DFT results

Compound, Case, Theory, Net spin on all the Al atoms [electrons], Net spin on all the C atoms [electrons], Net spin on all the Ca atoms [electrons], Net spin on all the O atoms [electrons]
corundum (alumina), "Ca–C defect pair (Ca_Al–C_O), q = -1, S = 1, approximate C1 symmetry", HSE06, 0.13, 1.50, 0.06, 0.31